Calculated properties

formula; system; theory; remark; ⁶⁷Zn C_Q [MHz]
amorphous InGaZnO₄ cooled from the melt at 3 K/ps; "Zn atom (bonded to 5 O; 3.40 Å from the defect) at an O vacancy holding one H (charge -1; as H on metal; the missing O was bonded to 1 In, 1 Ga and 1 Zn; nearest metals In at 1.7 Å, Ga at 1.8 Å, Zn at 2.1 Å, Zn at 2.8 Å and Ga at 3.1 Å)"; LAK on r2SCAN geometries; "such values missed their lab check; a learned potential made the glass; metals trap two of the electrons, and in HSE06 such forms are almost never as stable as charge +1"; -17.3
In-Ga-Zn oxide (amorphous, 1:1:4 metal atomic ratio); "Zn atom (bonded to 4 O; 3.76 Å from the defect) at an O vacancy (charge 0; the missing O was bonded to 1 In, 1 Ga and 2 Zn; nearest metals Ga at 1.6 Å, Zn at 1.7 Å, In at 2.4 Å, Zn at 2.6 Å and Zn at 3.3 Å)"; HSE06 on r2SCAN geometries; "such values missed their lab check; a learned potential made the glass"; -18.6